At the PBE level, tetragonal MoNi4 (I4/m, #87) shows a formation energy from the elements of -0.09 eV per atom.